## SiHCl3(ads) on bare α-phase Al2O3(0001), adsorbed as the whole molecule, 0.73 per square nanometre
r²SCAN+rVV10 results
remark: not checked against measurements; at best metastable, as a reacted form is lower in r2SCAN+rVV10; a bond of the surface opens
E_slab+ads − E_slab − E_ads,free: -1.39 eV

## GaCl on the (101) face of low-cristobalite SiO2 bearing 4.9 single silanol groups per nm², adsorbed as the whole molecule, 0.61 per square nanometre
RPBE-D3//r²SCAN+rVV10 results
remark: the same calculation in r2SCAN+rVV10 missed its lab check
E_slab+ads − E_slab − E_ads,free: -0.58 eV

## SiMe3F adsorbed on fluorinated monoclinic HfO2(-111), with 18.3 F per nm², adsorbed as the whole molecule, 0.76 per square nanometre
rev-vdW-DF2//r²SCAN+rVV10 results
remark: not checked against measurements; the surface is metastable, as it has a lower form; a bond of the surface opens
E_slab+ads − E_slab − E_ads,free: -0.90 eV

## tricarbonyl(2,3-dimethylbutadiene)ruthenium adsorbed on Si(100)-(2×1), with one H on each dimer atom, coverage 0.85 per nm², intact
r²SCAN+rVV10 results
remark: not checked against measurements
E_slab+ads − E_slab − E_ads,free: -0.55 eV